DFT results

DFT (r2SCAN) run on tetragonal Ga1 P1 Ru2 (space group P4/mmm, no. 123) finished: modulus of rigidity (G) = 89.8 GPa, Young's modulus (Y) = 240 GPa, lateral contraction ratio ν = 0.34, ρ = 9.76 g/cc, inverse volume compressibility = 244 GPa, A^U = 1.1
r²SCAN+U run on Li2Mn(CO3)(PO4) (space group P21/m) finished: CBM effective mass = 1.40 m0
DFT (r2SCAN) run on trigonal Li1 Te2 Ti1 (space group P-3m1, no. 164) finished: magnitude of the Ti spin magnetic moment with spin-orbit coupling = 0.94 μ_B, spin contribution to the total magnetic moment with SOC = 1.01 μB per formula unit
DFT (r2SCAN) run on orthorhombic Ba1 Ca1 Pd1 Si3 (space group Fmmm, no. 69) finished: ρλ along the worst axis = 66.0 ×10⁻¹⁶ Ω m²
r²SCAN+rVV10 run on triclinic C11H11F3N2O4S (space group P-1, no. 2) finished: formation energy per atom = -0.48 eV/atom
DFT (r2SCAN) run on Zr5Fe2Pt (space group I4/mcm) finished: avg. Bader charge (Zr) = 1.16 e, avg. Bader charge (Fe) = -1.60 e, avg. Bader charge (Pt) = -2.60 e
DFT (r2SCAN) run on orthorhombic Ga10 La3 Pd1 (space group Pmmm, no. 47) finished: formation energy per atom = -0.70 eV/atom
hybrid DFT (HSE06) run on monoclinic Br8 Cr1 K3 Na3 (space group C2/m, no. 12) finished: magnitude of the largest Cr magnetic moment within atomic spheres = 3.61 μ_B
DFT (r2SCAN) run on rhombohedral I6 O18 Rb2 Ta1 (space group R-3, no. 148) finished: Ta NQCC (absolute value) = 402 MHz, position of the highest-frequency peak in the tantalum NQR spectrum = 86.2 MHz, principal EFG component V_zz at the I site = -49.0 ×10²¹ V/m², EFG asymmetry (I) = 0.31, I NQCC (absolute value) = 815 MHz, position of the highest-frequency peak in the iodine NQR spectrum = 240 MHz
r²SCAN+rVV10 run on tetragonal Au2 Sr1 Te2 (space group I41/amd, no. 141) finished: n(Au 5d) per atom summed over filled states = 9.8, centroid of the occupied Au 5d PDOS (E_VBM = 0) = -2.93 eV, n(Te 5s) per atom summed over filled states = 1.8, centroid of the occupied Te 5s PDOS (E_VBM = 0) = -10.96 eV, n(Te 5p) per atom summed over filled states = 4.9, centroid of the occupied Te 5p PDOS (E_VBM = 0) = -2.23 eV
r²SCAN+rVV10 run on rhombohedral Cl6 In1 Li1 Sn2 (space group R3, no. 146) finished: hole eff. mass (ab plane) = 0.84 m0, m_h* along c = 0.64 m0
DFT (r2SCAN) run on tetragonal As1 Ga1 Ni6 (space group P4/mmm, no. 123) finished: ε″ (interband, 3 eV) = 9.4, ε″ (interband, 5 eV) = 8.9